formula; symmetry; functional; remark; highest optical phonon frequency at Γ [cm^-1]
BiV2F9; P321, No. 150; PET-OMat-S (machine-learned potential); "doubtful: it relaxed to a cell whose proportions differ from the given one's by over 8%; without LO-TO splitting"; 613
Cu4AuIn; C2/m, No. 12; MACE-MPA-0 (machine-learned potential); without LO-TO splitting; 187
RuGe3O8; Immm, No. 71; SevenNet-l3i5 (machine-learned potential); without LO-TO splitting; 765
LaAgSbF; P4/nmm, No. 129; PET-MAD-S 1.6 (machine-learned potential); without LO-TO splitting; 239